[TASK] O vacancy in the vicinity of the a-InGa3Zn2O8/a-Al2O3 interface, 1.2 angstroms inside the Al2O3 (amorphous) from interface 1 (remark: one site in one model; a metastable level in HSE06; includes a wider rearrangement of the stack; the same calculation in HSE06 missed its lab check): thermodynamic charge-state transition energy (+1/0) measured from the valence band top of amorphous InGa3Zn2O8 = 1.98 eV